Se-As glass (44 at.% As, balance Se)
functional: a learned potential
density: 4.251 g/cm³
number density: 33.17 atoms/nm³
mean coordination: 2.448

Se-Ge glass (6 at.% Ge, balance Se)
functional: r²SCAN
remark: a learned potential made the glass
static dielectric constant: 7.76

a-Si$_{0.38}$Al$_{0.33}$Hf$_{0.29}$O$_{x}$
functional: r²SCAN with HSE06's shift
remark: a learned potential made the glass
calculated Tauc gap: 6.00 eV
refractive index at 633 nm: 1.721

amorphous Si62Al22B16 oxynitride with 34% N
functional: r²SCAN
remark: a learned potential made the glass
static dielectric constant: 5.99

amorphous Ge33Si8S30Se29
functional: r²SCAN+rVV10
remark: a learned potential made the glass
density: 3.665 g/cm³
Young's modulus: 22.9 GPa
mean coordination: 2.78
mean bond length: 2.335 Å
formation energy: -0.276 eV/atom

amorphous Ge33Sb20Se41S6
functional: r²SCAN
remark: a learned potential made the glass
static dielectric constant: 21.8

Se-Sb-Ge glass (13 at.% Sb and 11 at.% Ge, balance Se)
functional: r²SCAN with HSE06's shift
remark: a learned potential made the glass
refractive index at 1550 nm: 2.789

S-Sb-Ge glass (37 at.% Sb and 24 at.% Ge, balance S)
functional: r²SCAN with HSE06's shift
remark: a learned potential made the glass; this method failed a lab check: Tauc gap, between like materials
calculated Tauc gap: 0.446 eV

hafnium aluminum zirconium titanium oxide glass (Hf0.6Al0.19Zr0.16Ti0.05O1.905)
functional: r²SCAN
remark: a learned potential made the glass
static dielectric constant: 18.1

tantalum titanium niobium tellurium oxide glass (Ta0.52Ti0.21Nb0.07Te0.2O2.295)
functional: r²SCAN with HSE06's shift
remark: a learned potential made the glass
calculated Tauc gap: 4.10 eV
refractive index at 633 nm: 2.205

amorphous Si87Al13 oxynitride with 43% N
functional: r²SCAN
remark: a learned potential made the glass
static dielectric constant: 6.29

Si0.471C0.165N0.365:H glass (15 at.% H, ρ = 2.283 g/cm³)
functional: r²SCAN with HSE06's shift
remark: a learned potential made the glass; this method failed a lab check: refractive index
refractive index at 633 nm: 2.119

amorphous Ge7Se93
functional: r²SCAN with HSE06's shift
remark: a learned potential made the glass; this method failed a lab check: Tauc gap, between like materials
calculated Tauc gap: 1.63 eV

Hf-Mg-Al-Si-O glass (cation ratio Hf:Mg:Al:Si = 76:13:6:5)
functional: r²SCAN with HSE06's shift
remark: a learned potential made the glass
calculated Tauc gap: 5.57 eV
refractive index at 633 nm: 1.998

indium germanium aluminum oxide glass (In0.73Ge0.14Al0.13O1.57)
functional: r²SCAN
remark: a learned potential made the glass
static dielectric constant: 16.3

gallium zinc zirconium oxide glass (Ga0.4Zn0.32Zr0.28O1.48)
functional: r²SCAN with HSE06's shift
remark: a learned potential made the glass
calculated Tauc gap: 4.05 eV
refractive index at 633 nm: 2.018

tin zinc silicon gallium oxide glass (Sn0.44Zn0.36Si0.13Ga0.07O1.605)
functional: r²SCAN with HSE06's shift
remark: a learned potential made the glass
refractive index at 633 nm: 1.953

aluminum silicon lanthanum oxide glass (Al0.38Si0.36La0.26O1.68)
functional: r²SCAN
remark: a learned potential made the glass
calculated gap with tail states: 4.35 eV

amorphous Si67B33 oxide
functional: r²SCAN with HSE06's shift
remark: a learned potential made the glass
calculated Tauc gap: 8.30 eV
refractive index at 633 nm: 1.458

W-Te-O glass (cation ratio W:Te = 21:79)
functional: r²SCAN
remark: a learned potential made the glass
static dielectric constant: 27.7

amorphous In54Zn38Sn8 oxide
functional: r²SCAN+rVV10
remark: a learned potential made the glass
density: 6.505 g/cm³
Young's modulus: 105 GPa
mean coordination of the cations: 5.11
mean bond length: 2.098 Å
formation energy: -1.71 eV/atom

amorphous Al oxynitride with 47% N
functional: r²SCAN with HSE06's shift
remark: a learned potential made the glass
calculated Tauc gap: 4.16 eV
refractive index at 633 nm: 1.882

amorphous In55Zn24Sn21 oxide
functional: r²SCAN with HSE06's shift
remark: a learned potential made the glass
refractive index at 633 nm: 2.131

non-crystalline Fe-B-Si (23 at.% B and 13 at.% Si, balance Fe)
functional: r²SCAN
remark: a learned potential made the glass
density: 6.792 g/cm³
mean coordination: 11.8
mean bond length: 2.432 Å
formation energy: -0.0509 eV/atom